compound & symmetry & system & functional & formation energy with respect to competing phases (LDA) [meV per atom] \\
\hline
MnNi5 & #65 & compare: mixture & LDA against the same mixture relaxed again & 6 \\